Simulation summary

[r2SCAN] hexagonal intermetallic Ti6CoNi (#187): density of states within about 0.2 eV of the Fermi level = 1.346 states/eV per atom
[SCAN] HCl (Fm-3m), at 1.5 GPa: density of states within about 0.2 eV of the Fermi level = 0.285 states/eV per atom, mean Fermi velocity = 3.024 10⁵ m/s